Computed values

We ran harmonic transition-state theory on rev-vdW-DF2 on the elementary step SiF3CH3* + * → SiF2CH3* + F* on Ru(0001) (remark: this method missed its lab check on barriers; DFT didn't follow the whole path) and found that its log₁₀ of the forward rate constant k_f (s⁻¹) at 200 °C is 7.0, its log₁₀ of the forward rate constant k_f (s⁻¹) at 300 °C is 7.7, its log₁₀ of the forward rate constant k_f (s⁻¹) at 400 °C is 8.2, its log10 of the reverse rate coefficient in s⁻¹ per surface site at 300 °C, for unit coverages of the reacting species is 10.3 and its log₁₀ of the surface reaction probability per collision from the gas phase at 300 °C is -5.3.
When the reaction NH3* + Cl* → NH2* + HCl* on Mo(110) precovered with 5.3 Cl per nm² (1.12 nm² cell) is calculated with harmonic transition-state theory on r²SCAN+rVV10//rev-vdW-DF2 (remark: the same calculation in rev-vdW-DF2 missed its lab check on clean surfaces' barriers; the layer rearranges into a higher form than its reference, and a lower one may exist; a lower minimum lies just before the saddle), the log10 k_fwd (s⁻¹ per site, unit coverages) at 200 °C is -4.2, the log10 k_fwd (s⁻¹ per site, unit coverages) at 300 °C is -1.3 and the log10 k_fwd (s⁻¹ per site, unit coverages) at 400 °C is 0.8.